DFT results

Sn4S3Se3Te2 [Pm], P substituting for S (site 3 of 3), 1 in 6 by DFT (LDA) (remark: doubtful: it includes the strain energy of another functional's geometry) -> substitutional energy 1.29 eV
Na$_{2}$TeO$_{3}$ [P2$_{1}$/c, #14], Se$_\text{O}$ center (site 3 of 3), 1 of 24 replaced by DFT-HSE06 -> substitutional energy 2.74 eV
wurtzite-stannite ZnCu₂GeS₄ [Pmn2₁], substitutional Te impurity at the S site (site 2 of 3), 1 out of 16 by DFT (LDA) (remark: doubtful: it includes the strain energy of another functional's geometry) -> substitutional energy 1.38 eV
Mg$_{2}$CdSe$_{3}$ [Cc, #9], As$_\text{Se}$ center (site 2 of 3), 1 of 18 replaced by MACE-MPA-0 (machine-learned potential) -> substitutional energy 1.79 eV